Calculated properties

Task: estimate the r²SCAN on HSE06 geometries result for Pb on the Si site in alpha-quartz SiO2 (P3_221) (charge +1, spin 1/2, about C1 symmetry, nucleus: O with 2 Si at 1.59 to 1.64 Å, 2.54 Å from the atom with the most spin) (remark: HSE06, which gave the structure, may spread the hole too far; in a test radical the isotropic part was over 25% off the all-electron value).
Answer: isotropic ¹⁷O HFCC -12.0 MHz and ¹⁷O axial hyperfine parameter b with A∥ = a + 2b -15.3 MHz

Task: estimate the r²SCAN on HSE06 geometries result for the vacancy-Al pair (V_Zn–Al_Zn) in ZnO (charge +1, spin 1, about Cs symmetry, nucleus: O with 4 Zn at 1.95 to 1.98 Å, 3.03 Å from the atom with the most spin, mean of 2 alike) (remark: in a test radical the isotropic part was over 25% off the all-electron value).
Answer: isotropic ¹⁷O HFCC -2.13 MHz and ¹⁷O axial hyperfine parameter b with A∥ = a + 2b -3.47 MHz

Task: estimate the PBEsol on HSE06 geometries result for a Hf-site vacancy in m-HfO2 (charge -3, spin 1/2, about C1 symmetry, nucleus: O with 4 Hf at 2.17 to 2.29 Å and 1 O at 2.20 Å, 2.2 Å from the atom with the most spin) (remark: this charge is never the stable one).
Answer: isotropic ¹⁷O HFCC -44.6 MHz, ¹⁷O axial hyperfine parameter b with A∥ = a + 2b -36.3 MHz, ¹⁷O quadrupolar coupling constant C_Q -3.40 MHz and N↑ − N↓ in the atom's Voronoi cell 0.229 electrons

Q: What does DD-PBE0 on HSE06 geometries give for Cu in an interstitial position in alpha-Al2O3 (charge 0, spin 1/2, about C1 symmetry, nucleus: O with 4 Al at 1.85 to 2.02 Å, 1.85 Å from the atom with the most spin) (remark: this charge is never the stable one)?
A: The isotropic ¹⁷O HFCC is -27.6 MHz, the ¹⁷O axial hyperfine parameter b with A∥ = a + 2b is -2.21 MHz, the ¹⁷O quadrupolar coupling constant C_Q is 2.50 MHz and the N↑ − N↓ in the atom's Voronoi cell is 0.015 electrons.

Task: estimate the r²SCAN on HSE06 geometries result for the O-H pair (O_i–H_i) in ZnGaInO4 (P2/m) (Ga and Zn ordered in rows, charge 0, spin 1/2, about C1 symmetry, nucleus: O with 1 H at 0.97 Å, 1 Ga at 1.86 Å and 2 Zn at 1.97 to 2.20 Å, part of the defect, 2.23 Å from the atom with the most spin) (remark: this charge is never the stable one; in a test radical the isotropic part was over 25% off the all-electron value).
Answer: isotropic ¹⁷O HFCC -41.8 MHz and ¹⁷O axial hyperfine parameter b with A∥ = a + 2b -26.6 MHz

Task: estimate the hybrid DFT (HSE06) result for Cl on the O site in m-ZrO2 (charge +2, spin 1/2, on the O site with 3 Zr at a mean 2.09 Å, about C1 symmetry, nucleus: O with 3 Zr at 2.06 to 2.15 Å, 2.66 Å from the atom with the most spin) (remark: this charge is never the stable one).
Answer: isotropic ¹⁷O HFCC -4.46 MHz, ¹⁷O axial hyperfine parameter b with A∥ = a + 2b -5.44 MHz, ¹⁷O quadrupolar coupling constant C_Q 0.55 MHz, asymmetry parameter η 0.71, N↑ − N↓ in the atom's Voronoi cell 0.029 electrons and atomic s spin population ρ_s (PAW sphere) 0.001 electrons